First-principles data

1. AgGa2Te3I (space group Cm, monoclinic): DFT-HSE06 calculated least direct gap 1.33 eV, calculated band gap with spin-orbit coupling 1.20 eV, calculated least direct gap with spin-orbit coupling 1.20 eV
2. LiAgZnF6 (space group P42nm, tetragonal): DFT-HSE06 calculated least direct gap 2.77 eV
3. KCoSnO4 (space group P2/m, monoclinic): DFT-HSE06 calculated least direct gap 4.41 eV, calculated band gap with spin-orbit coupling 4.23 eV
4. Ca2Hf7O16 (space group R-3, rhombohedral): GW (G0W0@r2SCAN) calculated least direct gap 6.56 eV, quasiparticle weight at valence top 0.78, quasiparticle weight at conduction bottom 0.84, calculated band gap with spin-orbit coupling 6.52 eV, calculated least direct gap with spin-orbit coupling 6.56 eV
5. RbTlPtF6 (space group P312, trigonal): DFT-HSE06 calculated least direct gap 4.15 eV, calculated band gap with spin-orbit coupling 4.04 eV, calculated least direct gap with spin-orbit coupling 4.13 eV
6. LiScTeSe (space group P3m1, trigonal): DFT-HSE06 calculated least direct gap 2.36 eV, calculated band gap with spin-orbit coupling 1.53 eV, calculated least direct gap with spin-orbit coupling 2.06 eV
7. Cs3Ba2NpO6 (space group C2/m, monoclinic): DFT-r2SCAN calculated least direct gap 1.06 eV
8. NaPbIn2Br6 (space group R3, rhombohedral): DFT-HSE06 calculated least direct gap 0.78 eV
9. K4Ti4OI12 (space group Cm): DFT-HSE06 calculated least direct gap 1.82 eV, calculated band gap with spin-orbit coupling 1.76 eV
10. K3Ce3HfS8 (space group R-3m, rhombohedral): DFT-HSE06 calculated least direct gap 2.69 eV
11. PbAmF7 (space group P21, monoclinic): DFT-r2SCAN calculated least direct gap 0.49 eV, calculated band gap with spin-orbit coupling 0.10 eV
12. Ge2SeS3 (space group Cm, monoclinic): DFT-HSE06 calculated least direct gap 2.77 eV, calculated band gap with spin-orbit coupling 2.66 eV